{"compound": "W2MoCo3", "space_group": "Pmm2", "system": "at 6 GPa", "method": "WC", "N(E) within ~0.2 eV of EF [states/eV per atom]": 1.128}
{"compound": "MnFe4Al3", "space_group": "P4/mmm", "system": "+2% [001] uniaxial strain, lateral dimensions fixed", "method": "DFT-LDA", "remark": "doubtful: the cells may be in different spin or electronic states, so their differences needn't come from the stated change", "N(E) within ~0.2 eV of EF [states/eV per atom]": 1.073, "electron spin polarization in an energy window around EF [%]": 3.98, "largest local spin magnetic moment μ_spin [Bohr magnetons]": 1.498, "MAE per atom (> 0 for easy axis) [meV per atom]": 0.021, "uniaxial magnetocrystalline anisotropy constant Ku (positive for easy axis) [MJ/m³]": 0.302, "orbital moment m_orb of the most strongly magnetic element [Bohr magnetons]": 0.020}
{"compound": "Sr5PbSe6", "space_group": "P-31m", "method": "PET-MAD-S 1.6 (machine-learned potential)", "atomic volume [Å3/atom]": 31.0}
{"compound": "CoRuAl", "space_group": "P3m1", "method": "GGA-PBEsol", "atomic volume [Å3/atom]": 12.9}
{"compound": "Rb2InBiBr6", "space_group": "R3", "method": "SCAN", "atomic volume [Å3/atom]": 39.6}
{"compound": "WMoS3Se", "system": "two-dimensional crystal, uniaxially strained in-plane by +2%, normal to a shortest lattice vector", "method": "HSE", "remark": "without LO-TO splitting", "highest Γ-point phonon frequency [cm-1]": 457}
{"compound": "BaCaAsBr", "space_group": "R-3m", "method": "LAK", "computed energy gap [eV]": 2.55}
{"compound": "HgAlSbSe", "space_group": "R3m", "method": "GGA-PBEsol", "lowest q = 0 optical phonon frequency ν_opt (minus sign if imaginary) [cm-1]": 28.88}
{"compound": "NpGa6", "space_group": "P4/mmm", "method": "r²SCAN", "net magnetic moment μ [Bohr magnetons per atom]": 0.00}
{"compound": "TiRu3Al5", "space_group": "Imm2", "method": "r²SCAN", "computed energy gap [eV]": 0.00}
{"compound": "ferroelectric LiNbO3", "space_group": "R3c", "system": "+4.5% [0001]/[11-20] shear strain", "experimental value": "unstrained LiNbO3 (R3c): smallest direct gap 3.9 eV (single crystal, 298 K, direct transition)", "method": "DD-r²SCANH", "computed minimum direct energy gap [eV]": 5.583}
{"compound": "α-MoB", "system": "+1% axial strain in the [001] direction", "experimental value": "unstrained MoB (α, I41/amd): band gap 0 eV (metallic, no gap)", "method": "HSE", "computed energy gap [eV]": 0.00}